NH3-assisted hydrolysis of the Si-H bond in SiH(GeH3)2-H, a SiGe cluster model, in water, 3 further explicit waters, etchant at 1 mol/L, associative path | ωB97M-V/SMD//B3LYP-D4 (remark: this method missed its lab check; no saddle was found, so a constrained structure stands in for it) | electronic energy of the second transition state relative to the separated reactants (Si-H breaks) 56.7 kJ/mol
Ge(OH)3-GeH3 germanium cluster model with its Ge-Ge bond oxidized by H2O2 and F⁻ in aqueous solution, 3 further explicit waters, etchant at 1 mol/L, its parts already together, multistep oxidation | ωB97M-V/SMD//B3LYP-D4 (remark: this method missed its lab check; probably too high, as this functional overestimates saddles with a long O-O bond) | electronic energy of the second transition state relative to the separated reactants (Ge-O forms, Ge-Ge breaks, O-O breaks and 2 H transfers) 68.9 kJ/mol